DFT results

We ran r2SCAN+rVV10 on wz-AlN with O impurities on 6.25% of anion lattice sites, compensated by vacancies on 2.08% of cation lattice sites ((0001) film at -2% biaxial strain, Al47N45O3 cell, single domain) and found that its electronic (clamped-ion) part of the piezoelectric coefficient e33 is -0.51 C/m², its internal-strain contribution to the piezoelectric constant e33 is 1.66 C/m² and its clamped-ion elastic modulus C33 is 504 GPa.

When gaseous TaC13H31O5 in the saturated vapor over solid Ta2(OiPr)8(OMe)2 (molecular crystal, SG P-1, 1 f.u./primitive cell) is calculated with rev-vdW-DF2 (remark: this method missed its lab check on differences between like compounds; melting and decomposition are ignored; this method overstates metal-organics' vapor pressures, on average over tenfold; a very soft mode may overstate the entropy and pressure; this functional's sublimation energies depend on the pseudopotentials), the mol. frac. at temp. where VP is 1 Torr is 0.99.

When aqueous-phase scission of the silicon–germanium bond in SiH(SiH3)2-GeH3 (a molecular model for SiGe) by HF (microsolvated by 3 extra waters, 1 mol/L etchant, associative route) is calculated with PBE0-D3(BJ)/SMD//B3LYP-D4 (remark: this method missed its lab check; the change with temperature is unreliable; ωB97M-V's barriers for Ge and SiGe are far above those from measured etch rates), the log10 of the Eyring rate constant per bond (s⁻¹) at 80 °C and 1 M etchant is -5.0.

We ran r2SCAN ΔSCF on HSE06 geometries on an N atom (bonded to 3 Si at 1.73 to 1.79 Å; 4.9 Å from the defect's centre; 3.1 Å into the amorphous Si3N4 from the interface) at an O vacancy (charge 0; 0.4 Å into the amorphous Si3N4 from the interface) in a stack of SiO2 on Si3N4 (remark: atoms' shifts narrowly missed their lab check; one small model of the interface) and found that its XPS binding-energy shift of N 1s from the same atom's defect-free value is -0.03 eV.

When polar orthorhombic ZrO2 whose cation sites are 6.25% Al and 6.25% Gd, with 3.12% of the O sites vacant to compensate (stress-free, Zr28Al2Gd2O62 SQS supercell, one configuration) is calculated with HSE06 (remark: not checked against measurements; a more distorted form of the stress-free polar phase is lower; 4f levels left out), the theoretical band gap (counting any defect levels) is 5.04 eV.

We ran r2SCAN+rVV10 on ZrO2, tetragonal, S.G. P42/nmc, 6.25% of cation sites occupied by Ce (epitaxially strained to the (001) plane of the polar phase at -2% biaxial strain, in its own lowest-energy orientation, single Zr30Ce2O64 SQS) (remark: this method missed its lab check) and found that its energy referenced to the polar Pca21 film is 5.1 meV per formula unit.

We ran r2SCAN on the 11 non-hydroxyl O atoms (those within 4 Å of the defect) at interstitial H (charge +1; as a hydroxyl; nearest metals Zn at 2.5 Å, Zn at 2.5 Å, Zn at 2.5 Å, In at 2.6 Å and Zn at 3.1 Å) in amorphous In-Ga-Zn-O (In:Ga:Zn = 1:3:6) (remark: not checked against measurements; a learned potential made the glass; without the cell's charged background, about 0.2 eV higher per unit of positive charge) and found that its average initial-state O 1s BE shift vs. the same atoms in the defect-free cell is 0.10 eV.

We ran HSE06 on a vacancy of P in zinc-blende GaP in F-43m (charge +2, spin 1/2, about C3v symmetry, nucleus: Ga with 4 P at 2.35 to 2.40 Å, 6.84 Å from the atom with the most spin, mean of 3 alike) (remark: this charge is never the stable one) and found that its Voronoi spin population of the atom is 0.004 electrons, its s-orbital spin population in the atom's PAW sphere is 0.001 electrons, its integrated p spin density inside the atomic PAW sphere is 0.002 electrons and its N_d↑ − N_d↓ in the atom's PAW sphere is 0.001 electrons.

When the gas-phase bond fission of FeH(CO)2 yielding Fe(CO)2 + H is calculated with B2GP-PLYP-D3(BJ)//ωB97X-D3(BJ) (remark: not checked against measurements; the double hybrid and the other functionals disagree; a ground state's spin is unsure; spin-contaminated), the bond dissociation energy (BDE) at 0 K is 1.60 eV.

When substitutional iridium on an zirconium site in a-ZrB2 (averaged over sites) is calculated with RPBE on r2SCAN geometries (remark: not checked against measurements; a learned potential made the glass; some hops don't start from their lowest state; some hops differ from the host atom's; sites were chosen for an easy hop of the host's atom), the E_b(solute–V_Zr), neighbouring pair, positive for attraction is 0.18 eV and the vacancy-assisted diffusion activation energy measured from the Zr self-diffusion value (difference of migration barriers, less the binding to the vacancy) is -0.19 eV.

When a free pair of neutral iodine and hafnium atoms (state: lowest found, energy reference: free atoms) is calculated with scalar-relativistic CCSD(T) (remark: not checked against measurements; lacks spin-orbit coupling, which matters here; less sure, as one determinant describes the pair poorly), the interatomic potential at 2 Å is 2.438 eV, the interatomic potential at 2.2 Å is -1.433 eV and the interatomic potential at 2.4 Å is -3.105 eV.

We ran HSE06 on Li on Zn's site next to a vacancy of O in InGaZnO4 in P2/m (Ga and Zn ordered in rows, charge 0, spin 1/2, on the O site with 3 In and 1 Zn at a mean 2.12 Å, about Cs symmetry, nucleus: O with 1 Zn at 2.03 Å and 3 In at 2.13 to 2.19 Å, 3.94 Å from the atom with the most spin) (remark: this charge is never the stable one) and found that its smallest-magnitude principal value of the ¹⁷O hyperfine tensor is -68.6 MHz, its principal component of A(¹⁷O) with the second-largest magnitude is -70.0 MHz, its oxygen-17 hyperfine interaction tensor eigenvalue farthest from zero is -103 MHz and its core spin-polarisation contribution to A_iso(¹⁷O) is 7.52 MHz.

We ran r2SCAN+rVV10 on one triplet O2 molecule in low-density amorphous SiO2 (most stable site in a single supercell, center 3.13 Å from the nearest unperturbed host atom, shortest guest–host distance d(O–O) = 3.13 Å) (remark: not checked against measurements; the glass is a bond-switching model; the search can miss sites where the gas takes an electron or reacts) and found that its E(host + dissolved gas) − E(host) − E(free gas) is -0.24 eV and its vibrational zero-point contribution to the solution energy E_sol is 0.01 eV.

When O bound to the Al vacancy in cubic gold dialuminide in Fm-3m, no. 225 (O adjacent to 3 Al, after one lattice Au hops into the Al vacancy, counting the cost of creating the vacancy, H2O as O source with H2 evolved, pure Al as sink for the removed atom) is calculated with r2SCAN+rVV10 on rescaled r2SCAN geometries (remark: not checked against measurements), the heat of solution without zero-point correction is 1.54 eV and the solution energy with zero-point vibrational energy (ZPVE) evaluated at the r2SCAN level is 1.32 eV.

We ran transition-state theory on ωB97M-V//r2SCAN+rVV10 on the reaction C5H13O3Si* + H* → C5H14O3Si at a full inhibitor layer of trimethoxy(propyl)silane (bound by Si(nPr)(OMe)3 + H* → SiC5H13O2* + CH4O; 2.5 per nm²) on amorphous HfO2 surface with an OH density of 6.7 nm⁻² (surface cell area 1.19 nm²) (remark: r2SCAN+rVV10 missed its lab check on layers' densities and losses; a higher saddle may lie on the way; one patch of a glass that a learned potential made) and found that its k_B T² d ln k_fwd/dT at 250 °C is 1.22 eV, its base-10 logarithm of the forward rate constant in s⁻¹ at 250 °C is 2.5 and its log10(k_rev/s⁻¹) at 250 °C is 12.3.

We ran PBEsol on N-for-O substitution in the amorphous Al2O3 layer of an Mo(110)-electrode stack (site coordinated to 1 Al and 3 Mo, 1.1 Å from the electrode's surface plane at interface 1, 8.9×10¹³ cm⁻²) (remark: one site in one model) and found that its number of electrons the electrode gains from the defect, from Bader analysis is -0.21 and its QTAIM atomic charge of N is -1.53 e.